formula, symmetry, case, theory, remark, result
LaBiTiAlO₆, #146, -, PBEsol, -, density of states within about 0.2 eV of the Fermi energy 0.433 states/eV per atom; spin polarization ratio near the Fermi energy 50.01 %; largest single-site spin moment (m_max) 0.301 Bohr magnetons
LaV2CoIr, Cmcm, on the lattice of LaTi2CoIr, HSE06, -, density of states within about 0.2 eV of the Fermi energy 0.635 states/eV per atom
NbMoSeTe₃, #156, -1.5% (0001) biaxial strain, rMGGAC, "doubtful: the run may have ended in a false, metastable or unconverged electronic or spin state", density of states within about 0.2 eV of the Fermi energy 0.539 states/eV per atom; largest single-site spin moment (m_max) 0.007 Bohr magnetons
BaPtZn₂Si, #107, with the lattice vectors of BaPtZn₂Ge, r²SCAN+SOC, -, density of states within about 0.2 eV of the Fermi energy 0.377 states/eV per atom
A15 V₃Ir, #223, applied [001]–[110] shear of +1.5%, LAK, -, density of states within about 0.2 eV of the Fermi energy 0.444 states/eV per atom
Ta₂MoNi, #123, -, r2SCAN, -, density of states within about 0.2 eV of the Fermi energy 0.866 states/eV per atom; average Fermi velocity 3.410 10⁵ m/s
Cu2HgSnSeTe3, Cm, -, r2SCAN, -, density of states within about 0.2 eV of the Fermi energy 0.061 states/eV per atom; Hill-averaged shear modulus GH 20.53 GPa; Young's modulus (Voigt–Reuss–Hill average) 54.33 GPa; Hill-averaged Poisson ratio 0.323; aggregate compressional wave velocity VP 3.465 km s⁻¹; polycrystalline transverse sound velocity 1.772 km s⁻¹
Ta2Pb, I4/mmm, "-3.6% biaxial strain in the (110) plane, other dimensions held", MS2, -, density of states within about 0.2 eV of the Fermi energy 0.384 states/eV per atom; average Fermi velocity 5.378 10⁵ m/s; strain energy 69.37 meV/atom; ⟨σ∥⟩ (tension positive) -17.61 GPa
Sr4AgAs, P2/m, -, HISS, -, density of states within about 0.2 eV of the Fermi energy 0.401 states/eV per atom
PdNiSi₂, #25, -, BLYP, -, density of states within about 0.2 eV of the Fermi energy 0.332 states/eV per atom; average Fermi velocity 5.958 10⁵ m/s
Ta2Si, P-3m1, -1% biaxial strain in the (10-10) plane, r2SCAN, -, density of states within about 0.2 eV of the Fermi energy 0.361 states/eV per atom; average Fermi velocity 5.210 10⁵ m/s; strain energy 1.506 meV/atom; ⟨σ∥⟩ (tension positive) -1.482 GPa
V₅Mo₂, #166, with the lattice vectors of Nb₅Mo₂, PBEsol, -, density of states within about 0.2 eV of the Fermi energy 1.520 states/eV per atom
Be₅Zr, #191, -, PBEsol+SOC, -, density of states within about 0.2 eV of the Fermi energy 0.286 states/eV per atom
Hf2TaIr, P4/mmm, -, r2SCAN, -, "density of states within about 0.2 eV of the Fermi energy 0.778 states/eV per atom; average Fermi velocity 4.076 10⁵ m/s; Drude plasma energy ħω_p averaged over directions 4.819 eV; bare in-plane plasma frequency ωp,ab 5.454 eV; bare c-axis plasma frequency ωp,c 3.189 eV; ρ0λ averaged over transport directions 11.09 10⁻¹⁶ Ω m²"
Ta₂Ge, #140, -, mBEEF, -, density of states within about 0.2 eV of the Fermi energy 0.550 states/eV per atom
TaWS₃Te, #156, +3% [11̄00] uniaxial strain, rVV10, -, density of states within about 0.2 eV of the Fermi energy 0.480 states/eV per atom; strain energy 9.479 meV/atom; longitudinal stress in uniaxial tension (+) or compression (−) 4.666 GPa